Task: estimate the r²SCAN result for a Ni_In center in bixbyite indium(III) oxide (Ia-3) (6-fold O-coordinated In site, mean distance 2.18 Å, total magnetic moment 1 μB for q = 0 and 2 μB for q = -1) (remark: such barriers missed their lab check, and real ones can be far lower).
Answer: classical e⁻ capture barrier (CCD curve crossing, q_initial = 0) 0.09 eV and activation barrier for capture of an electron at charge 0, Marcus model 0.08 eV

Q: What does r²SCAN give for Mg-substituted wurtzite ZnO (50% cation-site substitution) (Zn24Mg24O48 SQS (one configuration), (0001) film strained biaxially by -1%, homogeneous +P to -P or reverse switching through the layered hexagonal structure) (remark: not checked against measurements)?
A: The ferroelectric switching barrier is 237.9 meV per formula unit and the relative energy of the reversed state (initial state = 0, dopants not redistributed) is 0.0 meV per formula unit.